First-principles data

compound & space group & system & functional & remark & result \\
\hline
tetragonal BaMgPt2Al & I-4m2 & - & SCAN & - & density of states within about 0.2 eV of the Fermi level 0.436 states/eV per atom \\
tetragonal CaNiN (calcium nickel nitride) & P42/mmc & - & LDA & - & density of states within about 0.2 eV of the Fermi level 0.437 states/eV per atom \\
cubic Y2ZnIn & Fm-3m & +1% (110) biaxial strain & r²SCAN & - & density of states within about 0.2 eV of the Fermi level 0.644 states/eV per atom; mean Fermi velocity 3.801 10⁵ m/s; energy relative to the unstrained cell 2.064 meV/atom; mean in-plane stress, positive in tension 1.326 GPa \\
rhombohedral Sr2Cu3Sn & R-3m & - & WC & - & density of states within about 0.2 eV of the Fermi level 0.483 states/eV per atom \\
Hf2Mo3Pt & R-3m & on the lattice of Hf2Ta3Pt & MS-B86bl & - & density of states within about 0.2 eV of the Fermi level 1.050 states/eV per atom \\
Ni6BSn2 & Fm-3m & - & r2SCAN+rVV10 & - & density of states within about 0.2 eV of the Fermi level 0.618 states/eV per atom \\
cubic Li2IrIn & F-43m & - & WC & - & density of states within about 0.2 eV of the Fermi level 0.316 states/eV per atom; mean Fermi velocity 7.846 10⁵ m/s \\
HfZrCB & P4/mmm & - & PBEsol & - & density of states within about 0.2 eV of the Fermi level 0.351 states/eV per atom; mean Fermi velocity 6.816 10⁵ m/s; shear modulus (Hill average) 132.8 GPa; Young's modulus (Hill average) 328.3 GPa; elastic constant C11 367.9 GPa; elastic constant C12 163.7 GPa \\
V2Mo3 & R-3m & - & MS1 & - & density of states within about 0.2 eV of the Fermi level 0.601 states/eV per atom \\
tetragonal NiAu & P4/nmm & at p = 2 GPa & LDA+SOC & - & density of states within about 0.2 eV of the Fermi level 1.173 states/eV per atom; largest spin moment on one atom 0.433 μB; largest orbital moment on one atom, in size 0.049 μB \\
tetragonal Ag2Ni3Zn & P4/mmm & - & HSE06 & doubtful: it relaxed to a cell whose proportions differ from the given one's by over 8% & density of states within about 0.2 eV of the Fermi level 0.270 states/eV per atom; shear modulus (Hill average) 47.92 GPa; Young's modulus (Hill average) 128.7 GPa; elastic constant C11 166.4 GPa; elastic constant C12 116.5 GPa; elastic constant C13 127.5 GPa \\
orthorhombic HfTaCN & Pmma & using the HfZrCN cell parameters & OFR2 & - & density of states within about 0.2 eV of the Fermi level 0.284 states/eV per atom \\
orthorhombic V4N & Cmmm & - & PBEsol & doubtful: it relaxed to a cell whose proportions differ from the given one's by over 8% & density of states within about 0.2 eV of the Fermi level 0.508 states/eV per atom; shear modulus (Hill average) 112.1 GPa; Young's modulus (Hill average) 290.8 GPa; Drude plasma energy (mean over directions) 4.121 eV; resistivity times mean free path, ρλ (mean over directions) 12.08 10⁻¹⁶ Ω m²; Poisson's ratio (Hill average) 0.297 \\
orthorhombic LaPdGa2Si & Imm2 & - & HSE06 & - & density of states within about 0.2 eV of the Fermi level 0.195 states/eV per atom \\
tetragonal ZrAg2In & P4mm & - & LDA & - & density of states within about 0.2 eV of the Fermi level 0.611 states/eV per atom; mean Fermi velocity 4.516 10⁵ m/s \\
rhombohedral In4NAs2Bi & R3m & using the In4NAs2Sb cell parameters & MS-PBEl & - & density of states within about 0.2 eV of the Fermi level 0.144 states/eV per atom \\